Na$_{4}$NiO$_{3}$ in Cc, monoclinic, element: Ni by harmonic phonons (r2SCAN+U, with PBEsol+U's Born charges) => RMS displacement of Ni along one axis at 0 K (r2SCAN+U) 0.0471 Å, RMS displacement of Ni along one axis at 298 K (r2SCAN+U) 0.103 Å
CaLa3Rh4O14 in Pmna, (100) surface by DFT (r2SCAN) => work function φ 4.56 eV
SrSe$_{3}$ in P4/n, tetragonal by r2SCAN+rVV10 => rigidity modulus 25 GPa, modulus of elasticity 62 GPa
LaSbTe$_{3}$ in R3m, rhombohedral by hybrid DFT (HSE06) => calculated direct gap E$_{g}$^dir 0.97 eV
silicon telluride in C2/m, monoclinic by hybrid DFT (HSE06) => magnetization M 0.00 Bohr magnetons per atom
HfZr$_{3}$N$_{4}$(10$\bar{1}$1) slab in P3m1, trigonal by DFT (r2SCAN) => specific surface energy 2.15 J/m²
beta-HfB$_{2}$O$_{5}$ by DFT (r2SCAN) => atomic volume 8.5 Å³ per atom
LiCu2Sn in P63/mmc by the RPA on formation and cohesion (on r2SCAN's orbitals) (remark: from white Sn) => E$_{f}$ (RPA) -0.25 eV atom⁻¹
FeCoNi2 in P4/mmm by DFT (r2SCAN) => ΔH$_{f}$ 0.07 eV atom⁻¹
LuBr3 in R-3c by DFT (r2SCAN) => electron density-of-states effective mass 1.78 mₑ, DOS effective mass m$_{d}$* for holes 1.44 mₑ, minimum interband spacing to the next-higher band over near-edge electron states 0.10 eV, m*$_{e}$ along the lightest axis 0.75 mₑ, electron effective mass in the heaviest direction 0.95 mₑ, energy separation between the CBM and the opposite-spin conduction band edge 0.00 eV
Na$_{3}$Al$_{2}$V$_{3}$O$_{12}$ in Ia$\bar{3}$d, cubic by DFT (r2SCAN) => atomic volume 11.1 Å³ per atom
Sr3Fe3NbSi2O14 in P321 by r2SCAN+U => ΔH$_{f}$ -2.79 eV atom⁻¹